Computed values

With r2SCAN+rVV10, we obtain for Y4GeTe3 [Cmmm, #65] a calculated band gap of 0.00 eV.
With HSE, we obtain for Sr3RhRu2O9 [P-3m1, #164] a calculated band gap of 0.00 eV.